First-principles data

An O atom (bonded to 3 In; 3.24 Å from the defect) at interstitial H (charge -1; as a hydroxyl; nearest metals Ga at 2.5 Å, Zn at 2.5 Å, In at 2.7 Å, Zn at 3.0 Å and In at 3.1 Å) in amorphous InGaZnO4 of low density (5.24 g/cm³) was studied in r2SCAN meta-GGA (remark: not checked against measurements; a learned potential made the glass; it may ionize in a larger cell; metals trap two of the electrons, and in HSE06 such forms are almost never as stable as charge +1; includes a lasting rearrangement of the glass; without the cell's charged background, about 0.2 eV higher per unit of positive charge; with the core hole its sign may differ), where its initial-state ΔBE(O 1s) vs. the O mean in the defect-free film equals -0.44 eV and its O 1s binding energy shift in the initial-state approximation, relative to the same atom without the defect equals -0.05 eV.